InGaAlP3 (space group Cm), uniaxially strained by -1% along [010]
functional: GFN1-xTB (tight binding)
volume per atom: 23 Å³ per atom

KYPt2Sb2 (space group Pmm2)
functional: PET-MAD-S 1.6 (machine-learned potential)
lowest optical phonon frequency at Γ (imaginary shown as negative): 33.85 1/cm

EuCa2Ge3O9 (space group P-1)
functional: PBE+U
lattice constant a: 7.444 Å
cell parameter along the b axis: 7.708 Å
lattice constant c: 8.331 Å

Mg2TiSiO6 (space group R3)
functional: DFT-PBE
lattice constant a: 4.962 Å
lattice constant c: 13.72 Å
crystallographic density Dx: 3.755 g/cm³
mean distance to the closest neighbouring atom: 1.871 Å